| Formula | Case | Method | Remark | Result |
|---|---|---|---|---|
| SiH4 surface species on the mixed Ni–Si termination of NiSi(111) with cyclopentadienyl (Cp) preadsorbed at an areal density of 1.9 nm⁻² | lateral cell area: 1.54 nm² | rev-vdW-DF2 | this method missed its lab check on clean surfaces | adsorption energy (negative if bound) -0.27 eV |
| ZnF2 on the (110) surface of molybdenum | - | rev-vdW-DF2 | this method missed its lab check; an adsorbate has partly split; some starts fell apart, so it may be short-lived | adsorption energy (negative if bound) -2.71 eV; formation energy (against Zn(s), HF(g) and H2(g)) -2.29 eV |
| 1,4-di-tert-butyl-1,4-diazabutadiene adsorbed on α-cristobalite SiO2(101) with 4.9 single silanols per nm² | non-dissociative adsorption, θ = 0.61 nm⁻² | HSE06-D3//r²SCAN+rVV10 | the same calculation in r2SCAN+rVV10 missed its lab check | adsorption energy (negative if bound) -1.15 eV |
| HF adsorbed on TiN(111) with a full monolayer of NH at the next N lattice sites | non-dissociative adsorption, θ = 1.08 nm⁻² | vdW-DF2 | not checked against measurements; an idealized termination | adsorption energy (negative if bound) -0.33 eV |